Simulation summary

Within GGA-PBE, CsS (No. 71) is found to have a density of 3.11 g/cm³, an energy above competing phases of -61 meV/atom and a cohesive energy of 2.85 eV/atom. Measurements on CsS (Immm) find a density of 3.83 g/cm³.
LiBeF3 (No. 72) was studied in GGA-PBE, where its density equals 1.91 g/cm³, its energy above competing phases equals 3 meV/atom and its cohesive energy equals 4.92 eV/atom.
La2ScMoO6 (No. 148) was studied in r²SCAN, where its density equals 6.45 g/cm³ and its cohesive energy equals 6.75 eV/atom.
YAlMoO6 (P21) was studied in GGA-PBE, where its net magnetic moment equals 0.0 μB per atom.
LiCr2F6 (C2/c) was studied in r2SCAN+U, where its largest atomic moment equals 3.16 μB, its magnetisation equals 0.82 T and its lead of parallel spins over the best other order equals 2 meV per magnetic atom.
LiMnNiSn (F-43m) was studied in GGA-PBE, where its density equals 6.93 g/cm³, its energy above competing phases equals 43 meV/atom, its cohesive energy equals 3.56 eV/atom and its states at Fermi level equals 0.18 per eV per atom.
CuCoO(PO4) (No. 74) was studied in r2SCAN+U, where its net magnetic moment equals 0.1 μB per atom.
CsKMn3Al2O9 (No. 63) was studied in r2SCAN+U, where its volume equals 13 Å³ per atom.